Calculated properties

Be1 Se1 Te2 Zn2 (#156) / HSE / calculated bandgap energy: 1.83 eV
Mo3 Ti4 (#8), P = 5 GPa / PBEsol+DMFT / calculated bandgap energy: 0.00 eV
Al3 B2 Sb5 (#119), (001) plane strained biaxially by -4.5%, remaining dimensions unchanged / MGGAC / calculated bandgap energy: 0.62 eV
Co1 Ni4 Si3 Y2 (#115), P = 6 GPa / PBEsol+DMFT / calculated bandgap energy: 0.00 eV
PbGe3C2 (P3m1), -2.25% biaxial strain in the (11-20) plane, other dimensions held / r2SCAN+D3(BJ) / calculated bandgap energy: 0.00 eV
S1 Te2 Zn3 (#21), (001) biaxial strain, ε = -2.25% / HSEsol / calculated bandgap energy: 1.08 eV
Al2 Cu3 Nb1 Rh2 (#156) / HSE / calculated bandgap energy: 0.00 eV
Ge1 Si3 Sn6 (#160), (0001) biaxial strain, ε = -1.5% / TPSS / calculated bandgap energy: 0.00 eV
SiO2 (P21/c) / HSE / calculated bandgap energy: 7.44 eV [measured: SiO2 (amorphous, fused silica): band gap = 9.0 eV (298 K)]
TaNiGa (F-43m) / r²SCAN / calculated bandgap energy: 0.50 eV
Au1 Cu1 Y2 (#26), at the lattice parameters of La2AuCu / r2SCAN+D3(BJ) / calculated bandgap energy: 0.00 eV
Co2 Cu3 Ni2 (#44), P = 16 GPa / HSE / calculated bandgap energy: 0.00 eV
wurtzite zinc polonide, (0001) biaxial strain, ε = +1% / r2SCAN0 / calculated bandgap energy: 1.42 eV
In6 Rh4 Sc3 Zr3 (#38) / revTPSS / calculated bandgap energy: 0.00 eV
C6H4ClNO (#4) / M06-HF / calculated bandgap energy: 9.01 eV
Al4 O10 Ti1 Zr1 (#38) / MVS / calculated bandgap energy: 3.67 eV